Computed values

| Compound | Space group | Theory | Remark | Energy relative to the composition-weighted average of WReS2Se2 and WReS2Te2 in their Pm forms [meV atom⁻¹] |
|---|---|---|---|---|
| W2Re2S4Te3Se | Pm, no. 6 | r²SCAN+rVV10 | doubtful: it includes the strain energy of another functional's geometry | -0.637 |
| WReS2TeSe | Pm, no. 6 | PET-OMat-S (machine-learned potential) | doubtful: it includes the strain energy of another functional's geometry | -1.559 |